When substitutional bromine in black phosphorus (Cmce) (substituted fraction x = 1/24) is calculated with r²SCAN+D3(BJ), the lattice constant a is 3.309 Å, the lattice constant b is 10.88 Å, the lattice constant c is 4.420 Å, the mean distance from the doped site to its 3 nearest neighbours is 2.723 Å and the change in volume per atom is 2.741 %.

We ran r2SCAN on hafnium at the titanium position (site 2 of 4) in Ti₉NbZn₂ (P4/mmm) (substituted fraction x = 1/18) and found that its lattice constant a is 4.051 Å, its lattice constant c is 12.28 Å, its mean distance from the doped site to its 12 nearest neighbours is 2.869 Å and its change in volume per atom is 1.320 %.